DFT results

We ran r²SCAN on Hf3ReOs3Ir9 [Fm-3m, no. 225] and found that its V/N is 15 A^3/atom.